Computed values

r²SCAN+rVV10 run on amorphous HfO2 surface bearing 6.7 OH groups per nm², reaction [C5H7O2]* + Hf(NMe2)4 → NMe2* + [C5H7O2]Hf(NMe2)3* (Hf(NMe2)4 = tetrakis(dimethylamido)hafnium) at a full inhibitor layer of acetylacetone (enol) (bound by Hacac + OH* → C5H7O2* + H2O; 3.3 per nm²), less one molecule per cell,, A = 1.19 nm² per cell (remark: not checked against measurements; one patch of a glass that a learned potential made; other bonds change too) finished: reaction energy (from the separated reactants to the adsorbed products) = -0.16 eV
RPBE//rev-vdW-DF2 run on elementary step SiHF3* + * → SiF3* + H* on Ir(111) (remark: not checked against measurements) finished: reaction energy (each species adsorbed separately) = -1.23 eV
r2SCAN run on InP, C_{P} defect, charge -1, Td symmetry, local vibrational mode: the only one, 3-fold degenerate finished: isotope shift of the harmonic wavenumber (¹³C in place of ¹²C at the defect's C) = -19.7 cm-1
harmonic transition-state theory on optB88-vdW//rev-vdW-DF2 run on reaction Ti(CH3CH(CH3)OH)N* → TiN* + CH3CH(CH3)OH* on N/Ti-terminated TiN(100) (remark: the same calculation in rev-vdW-DF2 missed its lab check on barriers) finished: log10 of the forward rate constant in s⁻¹ (200 °C) = 7.5, log10 of the forward rate constant in s⁻¹ (300 °C) = 8.3, log10 of the forward rate constant in s⁻¹ (400 °C) = 8.9, log10 of the backward rate constant in s⁻¹ (300 °C, per site at unit coverages) = 12.1
r²SCAN-D4//ωB97X-D3(BJ) run on dissociative electron ionisation of an isolated SiF2(NiPr2) molecule into SiF2⁺, neutral NiPr2 and 2 outgoing electrons (remark: not checked against measurements) finished: thermochemical threshold energy at 0 K = 12.55 eV
r2SCAN run on a-InGaZnO4 (low density, 5.53 g/cc), 96 O atoms, defect-free, melt-quenched sample 3 (remark: not checked against measurements; a learned potential made the glass) finished: standard deviation over atoms of the initial-state O 1s shift = 0.31 eV, lowest initial-state O 1s binding-energy shift (relative to their mean) = -0.85 eV, highest initial-state O 1s binding-energy shift (relative to their mean) = 0.80 eV
scalar-relativistic MP2 run on an isolated pair of neutral B and Au atoms, lowest electronic state found, relative to the separate atoms (remark: not checked against measurements) finished: interaction energy (0.2 Å apart) = 6267.4 eV, interaction energy (0.25 Å apart) = 3861.8 eV, interaction energy (0.3 Å apart) = 2538.6 eV, interaction energy (0.35 Å apart) = 1722.9 eV, interaction energy (0.4 Å apart) = 1200.3 eV, interaction energy (0.45 Å apart) = 860.0 eV
CCSD(T)//ωB97X-D3(BJ) run on the gas-phase ion-pair formation e⁻ + Ga(dmae) → Ga⁺ + dmae⁻ + e⁻, dmae: 2-dimethylaminoethoxo (remark: not checked against measurements) finished: thermochemical threshold energy at 0 K = 8.70 eV
B2GP-PLYP-D3(BJ)//ωB97X-D3(BJ) run on reaction RhFCl(g) + e⁻ → RhCl(g) + F⁻(g) (remark: not checked against measurements) finished: thermochemical threshold energy at 0 K = 0.54 eV
HSE06 run on O-site F in amorphous In-Zn mixed oxide ([In]:[Zn] = 1:3), on the site of a host O formerly bound to Zn (1.92 Å), Zn (1.96 Å), Zn (1.99 Å) and Zn (2.02 Å) (remark: a learned potential made the glass; not checked against measurements; one site in one model; includes a lasting rearrangement of the glass) finished: transition level below conduction band (+1/-1) = -1.36 eV
PBEsol run on Ge at the Σ7 (21-30)[0001] symmetric tilt grain boundary in hcp Ru, one solute atom per 0.61 nm² (remark: only its sign in r2SCAN was checked against measurements; the host has moments that may be an artifact) finished: Rice-Wang change in the work of separation per solute atom (negative if embrittling) (solute left where the cleavage finds it) = -1.03 eV
PBE0-D3(BJ)/SMD//B3LYP-D4 with no outer waters run on aqueous conversion of [Zn(C2H8N2)2(H2O)2]²⁺ (octahedral, singlet, ligand bound by 4 amine N) to [Zn(C2H8N2)2]²⁺ (tetrahedral, singlet, ligand bound by 4 amine N), balanced by liquid water; ligand, in any protonation state: ethylenediamine (remark: not checked against measurements) finished: standard Gibbs energy change at 25 °C = -14.8 kJ/mol
RPBE-D3//r²SCAN+rVV10 run on imidazole adsorbed on amorphous SiO2 with 4.1 OH per nm², molecular adsorption, coverage 0.69 nm⁻² (remark: the same calculation in r2SCAN+rVV10 missed its lab check; one small patch, and a learned potential made the glass; the surface is metastable, as it has a lower form) finished: adsorption energy (negative if bound) = -1.29 eV
DLPNO-CCSD(T)/CBS//B3LYP-D4 plus ωB97M-V/SMD solvation run on aqueous oxidation of the Si-H bond of Si(NH2)3-H (a cluster model of hydrogen-rich nitride or polysilazane) by H2O2, microsolvated by 3 additional H2O, c(etchant) = 1 mol/L, oxidation in multiple steps (remark: this method missed its lab check; the change with temperature is unreliable; probably overstates the barrier, as another protonated group would leave first) finished: log10 of the Eyring rate per bond in s⁻¹ (80 °C, 1 mol/L of etchant) = 2.0
HSE06 run on substitutional Re at the Mo site in a freestanding 2H-MoS2 monolayer under a tensile biaxial strain of 2% finished: most stable charge with Fermi level in mid gap = 1 e, highest stable charge = 1 e, lowest stable charge = 0.00 e
RPBE on rescaled r²SCAN geometries run on RuAl (Pm-3m, cubic), self-supporting film (orientation (110), thickness 2.95 nm), 14-atomic-layer-thick film (remark: functionals differ widely on its moments) finished: largest atomic magnetic moment = 0.00 μB